DFT results

We ran r2SCAN on a (100)-oriented orthorhombic NaAl5Ti2O12 surface (Pbam) (top layer O, then Ti, Al and 2 O, from the bulk band edges) and found that its E_vac − E_VBM is 8.5 eV.